Computed values

In3CuPd2Er3(20-21) slab (space group P-62m) by r2SCAN meta-GGA => surface energy 1.24 J/m^2